First-principles data

Compound, Space group, Case, Theory, Remark, Hole mass (harmonic mean over directions) [m_e]
Sc2GeHfO7, "Cm, #8", -, vdW-DF-cx, doubtful, 3.032
W4Se7S, Cm, +2.25% shear strain between [001] and [010], GFN1-xTB (tight binding), -, 1.172
HfGeSi4N8, R3m, -3% biaxial strain in the (10-10) plane, optB88-vdW, -, 0.781
ordered Mg0.2Cd0.8Te, "I-4m2, #119", -, DFT-PBEsol, -, 0.201
Zn6MgO7, "Imm2, #44", -, mBJ, -, 1.112
hafnium silicate, "P-42_1m, #113", on the lattice of HfTiO4, DFT-PBE, -, 2.622
K6ZnS4, P63mc, -0.75% uniaxial strain along [11-20], DFT-r2SCAN, doubtful, 1.645
Sc2YLaO6, "P-3m1, #164", -, DFT-PBEsol, doubtful, 1.616